{"compound": "Co", "space_group": "No. 225", "system": "S(Co)", "method": "RPBE", "remark": "this method missed its lab check", "isotropic elastic dipole (positive for lattice expansion) [eV]": 1.2}
{"compound": "B2 NiAl", "space_group": "No. 221", "system": "Be(Al)", "method": "DFT (PBEsol)", "remark": "not checked against measurements", "isotropic elastic dipole (positive for lattice expansion) [eV]": -5.7}